Formula	Functional	Valence-band offset (NaCl minus CsPbCl3) [eV]	Conduction-band offset (NaCl minus CsPbCl3) [eV]
cubic NaCl(100) on a cubic CsPbCl3(100) substrate	r²SCAN+rVV10 with HSE06 band edges	-2.74	2.39